Task: estimate the r²SCAN result for Co2 In5 Ti2 Zr2 (P2/m).
Answer: D(E<sub>F</sub>) 0.35 per eV per atom

Task: estimate the r²SCAN result for Ag1 Pd8 Zn2 (C2/m).
Answer: D(E<sub>F</sub>) 0.61 per eV per atom

Task: estimate the r²SCAN result for Ir1 Ni2 Te4 (C2/m).
Answer: D(E<sub>F</sub>) 0.52 per eV per atom

Task: estimate the r²SCAN result for PrMgNi4 (F-43m).
Answer: D(E<sub>F</sub>) 0.56 per eV per atom

Task: estimate the r2SCAN+rVV10 result for Ag2 Bi1 Ca1 Sb1 (P4/nmm).
Answer: D(E<sub>F</sub>) 0.21 per eV per atom

Task: estimate the r2SCAN+rVV10 result for Bi8 Sn3 (P-1).
Answer: D(E<sub>F</sub>) 0.46 per eV per atom

Q: What does r²SCAN give for Au1 Ca3 Pd1 (P2<sub>1</sub>/c)?
A: The D(E<sub>F</sub>) is 0.54 per eV per atom.

Task: estimate the r²SCAN result for Ca4 Ge3 Pt4 (C2/c).
Answer: D(E<sub>F</sub>) 0.28 per eV per atom